W$_{2}$Co$_{5}$Mo intermetallic [Cmmm, orthorhombic] was studied in MACE-MPA-0 (machine-learned potential), where its Hill-averaged shear modulus G$_{H}$ equals 105.4 GPa, its Hill-averaged Young's modulus equals 275.8 GPa and its frequency of the highest optical mode at Γ in the computed cell equals 239.4 1/cm. Zr$_{2}$GeSi$_{3}$N$_{8}$ [C2/m, monoclinic] was studied in MACE-MPA-0 (machine-learned potential), where its Hill-averaged shear modulus G$_{H}$ equals 113.6 GPa, its Hill-averaged Young's modulus equals 291.3 GPa, its frequency of the highest optical mode at Γ in the computed cell equals 814.7 1/cm, its Poisson's ratio from the Hill-averaged bulk and shear moduli equals 0.282, its aggregate compressional wave velocity V$_{P}$ equals 8.647 km/s and its polycrystalline transverse sound velocity equals 4.761 km/s.